When zb-AlN:B,Lu with B on 8.33% and Lu on 8.33% of cation sites (stress-free, one quasi-random Al40B4Lu4N48 cell) is calculated with DFT (PBEsol) (remark: not checked against measurements), the total energy difference with respect to the wurtzite phase is 44.2 meV per formula unit.
When the reaction NH2* + pyrrole → NC4H4* + NH3 on amorphous Si3N4 with 4.3 NH2 and 4.3 NH per nm² (1.16 nm² cell, gas at 10 Pa) is calculated with transition-state theory on HSE06-D3(BJ)//r2SCAN+rVV10 (remark: r2SCAN+rVV10 missed its lab check on sticking probabilities; its edge-sharing tetrahedra may be unusually reactive; one patch of a glass that a learned potential made; the slab has a lower form; with estimated vibrations), the Arrhenius activation energy of the surface reaction starting from the adsorbed state at 250 °C is 1.67 eV, the base-10 logarithm of the unimolecular rate constant from the adsorbed state in s⁻¹ at 250 °C is -4.5, the log10 k_r (reverse reaction, k_r in s⁻¹) at 250 °C is -0.9 and the decadic logarithm of the reaction probability per incident molecule at 250 °C is -13.5.
When a surface Hf atom (bonded to 6 O, and to Cl of the adsorbate; 1.4 Å below the adsorbate-free surface's top heavy atom) beside reacted MoOCl4 (split into Cl3MoO (on O) and Cl (on Hf)) on OH-terminated amorphous HfO2 (6.7 OH nm⁻²) (coverage 0.84 per nm²) is calculated with r2SCAN ΔSCF on r2SCAN+rVV10 geometries (remark: its lab check passed, but had no case like this; one small patch, and a learned potential made the glass; its calibration, in a metal, may not carry over; other products may be lower; less sure for a transition metal in a compound), the Hf 4f7/2 XPS peak position on a binding-energy scale zeroed at the adsorbate-free surface's vacuum level and calibrated with one measured line is 21.31 eV.
We ran optB88-vdW//r2SCAN+rVV10 on (2,4-dimethylpentadienyl)(ethylcyclopentadienyl)ruthenium adsorbed on (3 NH2 + 1 NH3) per 4 top Al atoms on AlN(0001) (1.00 nm² cell) (remark: not checked against measurements; crowded by its periodic images; the polar slab has an unscreened field) and found that its adsorption energy for molecular (undissociated) adsorption, negative if favorable is -0.98 eV.
When BaNi2Ge2 (space group I4/mmm) (r2SCAN structure) is calculated with r2SCAN meta-GGA, the Fermi velocity averaged over the Fermi surface is 5.89 ×10⁵ m/s.
When the band of the symmetric Si-Cl stretch of Cl bonded to Si (mixed with the skeletal bend at SiH bonded to C and two Cl; one mode per cell) at the reacting site after the step SiH2Cl2(g) → SiHCl2* + H* (at the two atoms of one dimer (bare Si and bare C)) on bare Si(001)-2×1 (2.4 nm² cell) is calculated with DFT (PBEsol) (remark: the product may have lower forms), the average length of the stretching bonds is 2.059 angstrom.
We ran rev-vdW-DF2 on r2SCAN+rVV10 geometries on one Cr atom on free-standing graphene with a single C vacancy, at 4% biaxial tension (remark: the same calculation in r2SCAN+rVV10 missed its lab check) and found that its E_ads at the most favorable site, referenced to the isolated atom, positive for binding is 7.31 eV, its saddle-point energy for passing through, measured from the free-atom limit is -5.54 eV, its energy at the most stable site relative to an adatom on the pristine sheet is -6.71 eV and its energy relative to an adatom on the pristine sheet at the transition state for passing through is -4.94 eV.
When tetragonal ZrO2 (P42/nmc) doped with nitrogen on 3.12% of the anion sites, charge-balanced by oxygen vacancies on 1.56% of the O sites (clamped to the polar phase's (111) plane at +2% biaxial strain, in its own lowest orientation, Zr32O61N2 cell) is calculated with r2SCAN meta-GGA (remark: not checked against measurements; the tetragonal cell is distorted, and is tetragonal only on average), the shortest edge length of the pseudo-cubic unit cell is 5.124 angstrom, the intermediate edge length of the pseudocubic cell is 5.152 angstrom and the maximum pseudocubic lattice parameter is 5.260 angstrom.
When the reaction Sn(py)2* + 4 F* → Sn vacancy + SnF4(py)2(g) (py = pyridine) at a top Sn atom (originally bonded to 6 F) on SnF4(001) surface (1.65 nm² cell) is calculated with r2SCAN+rVV10 (remark: not checked against measurements; a state may be metastable), the E_des(etch product) is 4.50 eV.
When the gas-phase reaction Ta(NEt2)5 + NH3 → Ta(NH2)(NEt2)4 + HNEt2 is calculated with r2SCAN-D4//PBE0-D3(BJ) (remark: not checked against measurements), the ΔH_rxn at 298 K is -10.6 kJ mol⁻¹.
We ran HSE06 hybrid DFT on one H substituting for O in amorphous In-Ga-Zn oxide (In:Ga:Zn = 10:1:1) (remark: a learned potential made the glass; not checked against measurements; the RPA puts such levels lower in energy; leaves out sites that trap nothing; some of its traps are shallow in r2SCAN, and may ionise in a larger cell) and found that its std. dev. of the charge-state transition level ε(+1/-1) over sites is 0.35 eV and its spread (1σ) of the +1/-1 defect transition level over sites, once any downhill hop has occurred in each charge state is 0.31 eV.
We ran PBE0-D3(BJ)//ωB97X-D3(BJ) on the gas-phase dissociation RuCpH(CO) → RuCp(CO) + H (remark: not checked against measurements) and found that its D_0 is 2.89 eV.
When the reaction Hf(OiPr)4 → Hf(OiPr)3* + OiPr* (with further changes of bonds; Hf(OiPr)4 = tetraisopropoxohafnium) on clean C54-TiSi2(001) (1.57 nm² cell, gas at 10 Pa) is calculated with transition-state theory on r2SCAN+rVV10 (remark: this method missed its lab check on sticking probabilities; a higher saddle may lie on the way; a lower path may exist; includes a rearrangement of the surface; other bonds change too; the product can fall back, so it assumes a further step that takes 1 s; the slab has a lower form), the log10 of the net rate per site in s⁻¹ at 150 °C, for this reaction in the absence of competing ones is -2.8, the log10 of the net rate per site in s⁻¹ at 250 °C, for this reaction in the absence of competing ones is -2.1, the log10 of the net rate per site in s⁻¹ at 350 °C, for this reaction in the absence of competing ones is -1.6 and the log10 of the net rate per site in s⁻¹ at 450 °C, for this reaction in the absence of competing ones is -1.3.
We ran PBE0-D3(BJ) on gaseous VO(NMe2)3 and found that its magnitude of the dipole moment is 2.89 D, its HOMO energy, E_HOMO is -5.68 eV, its computed frontier orbital energy gap is 4.68 eV, its ZPE is 655.0 kJ mol⁻¹, its S°_298 is 522 J/(mol K) and its harmonic wavenumber of the most intense infrared absorption is 2979 1/cm.
When Cu3Au-type PdCu3 (r2SCAN structure) is calculated with r2SCAN + spin-orbit coupling, the Fermi velocity averaged over the Fermi surface is 8.46 ×10⁵ m/s.
When the formation of RuH(CH3O)(tmm)(CO)2 from Ru(tmm)(CO)2 and CH3OH via gas-phase oxidative addition (tmm: trimethylenemethane) is calculated with PBE0-D3(BJ)//ωB97X-D3(BJ) (remark: the same calculation in ωB97M-V missed its lab check on activation energies), the ΔH‡(298 K) relative to separated reactants on the singlet surface is 89.3 kJ mol⁻¹.
When an O atom (bonded to 1 Ga and 2 Zn at 1.82 to 1.96 Å) in amorphous Ga-Zn oxide (Ga:Zn = 1:2) (defect-free, quenched sample 1) is calculated with HSE06 on r2SCAN geometries (remark: such values missed their lab check; a learned potential made the glass), the NQCC C_Q for ¹⁷O is 4.72 MHz.
When the surface reaction CH3N(CH2)CH3_ads → CH3N(CH)CH3_ads + H_ads on CoAl(110), Al/Co termination is calculated with harmonic transition-state theory on RPBE//rev-vdW-DF2, the log10 of the rate constant of the forward reaction in s⁻¹ at 200 °C is 11.4, the log10 of the rate constant of the forward reaction in s⁻¹ at 300 °C is 11.7, the log10 of the rate constant of the forward reaction in s⁻¹ at 400 °C is 12.0 and the log₁₀(k_−1/s⁻¹), reverse step, per site with θ = 1 for each reacting adsorbate, T = 300 °C is 7.7.
We ran LAK on r2SCAN geometries on an O atom (bonded to 3 Ga; 2.63 Å from the defect) at interstitial H (charge -1; as H on metal; nearest metals Ga at 1.6 Å, Ga at 2.2 Å, Ga at 3.2 Å, Ga at 3.3 Å and In at 3.4 Å) in amorphous oxide with a metal composition of In:Ga:Zn = 1:4:1 (remark: such values missed their lab check; a learned potential made the glass; usually not the lowest form at this charge; includes a lasting rearrangement of the glass) and found that its NQCC C_Q for ¹⁷O is 4.36 MHz.
We ran r2SCAN meta-GGA on a Ga atom (bonded to 5 O; 2.65 Å from the defect) at interstitial H (charge +1; as a hydroxyl; nearest metals Ga at 2.4 Å, Ga at 2.5 Å, Ga at 2.6 Å, Ga at 2.6 Å and Ga at 2.7 Å) in a-Ga2O3 (remark: not checked against measurements; a learned potential made the glass; without the cell's charged background, about 0.2 eV higher per unit of positive charge; with the core hole its sign may differ) and found that its initial-state Ga 1s binding energy relative to the average for gallium in the defect-free film is 0.06 eV and its Ga 1s binding energy shift in the initial-state approximation, relative to the same atom without the defect is 0.05 eV.
We ran r2SCAN meta-GGA on an interstitial Au atom in polar orthorhombic ZrO2 (remark: the guest may have taken a host atom's site; this charge state isn't settled) and found that its nearest-neighbour Au–O distance, charge state -2 is 2.47 angstrom.
We ran optB88-vdW//r2SCAN+rVV10 on the reaction GaMe3 → C3H8Ga* + H* (by C-H scission; GaMe3 = trimethylgallium) at a full inhibitor layer of butanethiol (bound by BuSH → C4H9S* + ½ H2; 5.9 per nm²) on clean Mo(110) surface (1.54 nm² cell) (remark: not checked against measurements; an unconfirmed saddle) and found that its transition-state energy referenced to the reactants at infinite separation is 2.27 eV, its E_TS − E_IS, with the adsorbed state as initial state (IS) is 2.78 eV and its transition-state energy difference between the inhibited and uninhibited surfaces (inhibited − uninhibited, each at its best site) is 3.35 eV.
When the NH2⁺ + MgI + 2e⁻ fragmentation channel of gas-phase MgI(NH2) under electron impact is calculated with CCSD(T)//ωB97X-D3(BJ) (remark: not checked against measurements), the thermodynamic threshold energy at 0 K is 14.69 eV.
We ran RPBE on AsH3 adsorbed on bare Co(0001) (coverage 1.19 per nm², reacted: split into As (on Co) and 3 × H (on Co), 3 As-H bonds opened) (remark: the same calculation in r2SCAN+rVV10 missed its lab check; other products may be lower) and found that its reactive adsorption energy from the gas (negative if exothermic) is -2.42 eV.
When the gas-phase dissociative ionization e⁻ + GaEt2 → GaEt + C2H5⁺ + 2 e⁻ is calculated with PBE0-D3(BJ)//ωB97X-D3(BJ) (remark: not checked against measurements), the thermodynamic threshold energy at 0 K is 9.44 eV.
When H on Te's site in 2H-MoTe2 (space group P63/mmc) is calculated with HSE06 hybrid DFT (remark: this method missed its lab check on levels), the 0–0 transition energy for hole capture starting from charge state -1 is 0.71 eV, the Franck–Condon shift for hole capture at charge -1 is 0.12 eV, the ⟨ħω⟩ (h⁺ capture, initial q = -1) is 25 meV, the Huang–Rhys factor S (lower bound, hole capture, q = -1) is 4.9, the classical barrier for nonradiative hole capture in charge state -1 is 0.71 eV and the PL peak position for radiative hole capture by the -1 charge state is 0.59 eV.
We ran transition-state theory on HSE06-D3(BJ)//r2SCAN+rVV10 on the reaction O-H* + RuO4 → O-RuO3(OH)* at a full inhibitor layer of trimethoxy(phenyl)silane (bound by SiPh(OMe)3 + H* → SiC8H11O2* + CH4O; 2.1 per nm²) on amorphous SiO2 surface with an OH density of 4.1 nm⁻² (1.45 nm² cell, gas at 10 Pa) (remark: not checked against measurements; its electronic state is in doubt; one patch of a glass that a learned potential made; the product can fall back, so it assumes a further step that takes 1 s; the slab has a lower form; with estimated vibrations) and found that its log10 of the net rate per site in s⁻¹ at 150 °C, for this reaction in the absence of competing ones is -23.8, its log10 of the net rate per site in s⁻¹ at 250 °C, for this reaction in the absence of competing ones is -21.5 and its log10 of the net rate per site in s⁻¹ at 350 °C, for this reaction in the absence of competing ones is -20.0.
We ran HSE06 hybrid DFT on Sb on Be's site in wurtzite BeO (space group P63mc) (remark: the host's gap may be too narrow) and found that its charge-state transition level (+/0) referenced to the VBM is 5.90 eV, its charge-state transition level (+/0) under the CBM is 3.67 eV, its charge-state transition level (0/-) referenced to the VBM is 6.46 eV and its charge-state transition level (0/-) under the CBM is 3.11 eV.
When SiH4(a) + Cl(a) → SiH3(a) + HCl(a) on NbSi2(10-12) (Si-terminated) is calculated with harmonic transition-state theory on rev-vdW-DF2 (remark: this method missed its lab check on barriers; only an estimate, as no saddle converged), the log10 of the forward rate coefficient in s⁻¹ per surface site at 200 °C, for unit coverages of the reactants is -0.5, the log10 of the forward rate coefficient in s⁻¹ per surface site at 300 °C, for unit coverages of the reactants is 2.1, the log10 of the forward rate coefficient in s⁻¹ per surface site at 400 °C, for unit coverages of the reactants is 3.8 and the log₁₀(k_−1/s⁻¹), reverse step, per site with θ = 1 for each reacting adsorbate, T = 300 °C is 10.3.
When the gas-phase dissociative ionization e⁻ + TiCpCl3 → TiCl3 + Cp⁺ + 2 e⁻ is calculated with ωB97M-V//ωB97X-D3(BJ) (remark: not checked against measurements), the thermodynamic threshold energy at 0 K is 11.27 eV.
When an ordered monolayer of the phosphonic acid C4H11O3P (R-PO(OH)2 → RPO3H* + H*, R = butyl, H* on a surface anion) on pristine anatase TiO2(101) is calculated with rev-vdW-DF2 (remark: not checked against measurements; a small difference, which magnifies errors; at one density or more, protons moved, so the layer isn't quite the equation's product), the ΔE per added molecule (3.45 → 5.17 molecules/nm², ΔE < 0 favorable) is -1.6 eV.
We ran RPBE on r2SCAN geometries on substitutional Sn on the Ru site in RuAl (space group Pm-3m) (remark: not checked against measurements; may not be converged with the cell's size) and found that its E_sol(Sn), μ_Sn = E_bulk(Sn), μ_Ru = E_bulk(Ru) is 1.24 eV.